Calculated properties

With G₀W₀@r²SCAN, we obtain for CaV2TcO8 [C2/m] (start: r²SCAN) a r2SCAN+G0W0 band gap of 2.69 eV, a smallest direct QP gap between same-spin bands from single-shot GW on r2SCAN of 2.72 eV, a spin splitting of the conduction band edge (r2SCAN+G0W0) of 0.00 eV and a quasiparticle spin splitting of the VB edge in r²SCAN-based G_0W_0 of 0.00 eV.